## CoPtGe8 (space group C222)
PET-OMat-S (machine-learned potential) results
volume per atom: 17.5 Å³/atom

## MoNbV2C3 (space group R3m)
PBEsol results
calculated bandgap energy: 0.00 eV